DFT results

1. Mo at the Σ9 (221)[1-10] symmetric tilt grain boundary in fcc Rh, one solute atom per 0.87 nm²: DFT (PBEsol) (remark: the same calculation in r2SCAN missed its lab check) segregation energy at the preferred site with respect to the substitutional position in bulk Rh (negative = exothermic) -0.16 eV